Computed values

compound; symmetry; system; theory; result
CaPd2Sb; Pnma; Zr substituting for Ca, 1 in 8; hybrid DFT (HSE06); substitution energy 0.86 eV
trigonal Na6OTe2; P-3m1, no. 164; neutral sodium-site vacancy, 27 atoms per supercell; TASK; "M_tot per cell 1 Bohr magnetons; highest spin magnetic moment among all atomic sites 0.228 Bohr magnetons"